Computed values

Ta dissolved in OsAl in Pm-3m (Δμ_i ≤ 0 and vacancy E_f ≥ 0 as the only bounds on the rich limits, no limits from other compounds) was studied in RPBE on r2SCAN geometries (remark: the same calculation in r2SCAN missed its lab check; this route is in doubt), where its equilibrium activation energy for diffusion by the Os vacancy mechanism, relative to its most stable site (Os-rich limit) equals 5.47 eV and its Q (V_Os mechanism, equilibrium, Al-rich, from the most stable site) equals 3.29 eV.